At the HISS level, interstitial H near the interface of pseudomorphic Si on Si0.75Ge0.25(001) (8.2 Å into the Si0.75Ge0.25 from interface 1, 2 Si neighbours at charge +1, 1 Si at charge -1) (remark: one site in one model; the same calculation in HSE06 missed its lab check) shows a transition level above valence band of Si0.75Ge0.25 (+1/-1) of 0.77 eV. At the TASK level, interstitial H near the interface of SiO2 on Si0.75Ge0.25(001) strained to Si (3.9 Å into the Si0.75Ge0.25 from interface 2, bonded to 2 Si at charge +1, bonded to 1 Si at charge -1) (remark: one site in one model; a metastable level in HSE06; the same calculation in HSE06 missed its lab check) shows a transition level above valence band of Si0.75Ge0.25 (+1/0) of 0.37 eV and a transition level above valence band of Si0.75Ge0.25 (0/-1) of 0.36 eV. According to r²SCAN, In on Si's site near the interface of HfO2/SiO2 on Si0.75Ge0.25(001) strained to Si (3.0 Å into the Si0.75Ge0.25 from interface 1, the upper (001) face of Si0.75Ge0.25 against SiO2) (remark: one site in one model; the same calculation in HSE06 missed its lab check) has a transition level above valence band of Si0.75Ge0.25 (0/-1) of 0.08 eV.